DFT results

formula	space group	case	theory	remark	result
ZrAuGa	P-6m2, no. 187	-	HISS	-	mean density of states in a window of roughly ±0.2 eV centred on EF 0.225 states/eV per atom
V2MoRu3	P4/mmm, no. 123	(110) surface plane, 8.2 Å thick film	r2SCAN	-	work function Φ 4.67 eV
CsNaMg2Sb2	P4mm	neutral Na vacancy, 24-atom cell	HSE06	-	calculated maximum bandgap in the neighbourhood of the Fermi energy 1.399 eV; calculated HOMO-LUMO energy gap ΔEHL 0.000 eV
Ba3La4O9	R3, no. 146	Sc_La center (site 4 of 4), 1/8 substitution	HSE06	-	substitution energy E_sub -0.98 eV
Y8IrZn2	C2/m	-	PBEsol	-	enthalpy of formation -0.29 eV atom⁻¹
double perovskite MgLa2RhO6	-	(010) surface plane, 11.2 Å thick film	r2SCAN	-	electron affinity χ 5.10 eV
VNbO4	C2/m, no. 12	-	PBEsol+SOC	-	total magnetic moment per atom 0.33 Bohr magnetons per atom
TiRh2Al3	-	(110) film, about 8 Å thick (on the ordered crystal's own axes)	vdW-DF3-opt1	-	calculated VBM–CBM gap 0.00 eV
Co2Pt2NiRh2	Pm, no. 6	-	SevenNet-l3i5 (machine-learned potential)	-	enthalpy of formation 0.04 eV atom⁻¹
FrLi2As	Pmmn	-	r2SCAN	-	average electron effective mass 0.19 mₑ
Ga2Al2NP3	Cm, no. 8	(010) surface plane, 3.7 Å thick film	r²SCAN+SOC	-	electron affinity χ 3.35 eV
Pt3TeS2Se3	P3m1, no. 156	neutral V_S center (site 1 of 2), cell size N_atoms = 36	r2SCAN	-	mean density of states in a window of roughly ±0.4 eV centred on EF 0.271 states/eV per atom
In5As4Sb	Cm	neutral In interstitial, 30-atom cell, from the pure elements	r²SCAN+D3(BJ)-ATM	doubtful	ΔEf 2.56 eV
SrLa7	Immm, no. 71	(010) surface plane, 11.4 Å thick film	vdW-DF2	-	work function Φ 2.14 eV
VNi3Se4	P-43m	Cr substituting for Ni, 1 in 12	r2SCAN	doubtful: it includes the strain energy of another functional's geometry	substitution energy E_sub 0.15 eV
GaAl2C	P63/mmc, no. 194	-	r2SCAN	-	enthalpy of formation -0.08 eV atom⁻¹